First-principles data

α-cristobalite SiO2(101) with a single-silanol surface concentration of 4.9 × 10¹⁴ cm⁻², reaction O-H* + SiHCl3 → O-SiCl3* + H2 (first ligand exchange), 1.63 nm² supercell by r2SCAN+rVV10 (remark: charges from the smooth valence density) => Bader charge of the reacting O atom at the transition state -1.54 e, Bader charge of the reacting Si atom at the transition state 2.93 e